Calculated properties

| Formula | System | Theory | Remark | Quadrupole coupling C_Q of ¹⁷O [MHz] |
|---|---|---|---|---|
| amorphous InGaZnO4 of low density (5.24 g/cm³) | O atom (bonded to 2 Ga and 1 Zn; 2.99 Å from the defect) at interstitial H (charge +1; as a hydroxyl; nearest metals In at 2.4 Å, In at 2.6 Å, Ga at 2.9 Å, Ga at 3.0 Å and Zn at 3.2 Å) | LAK on r2SCAN geometries | such values missed their lab check; a learned potential made the glass | 4.97 |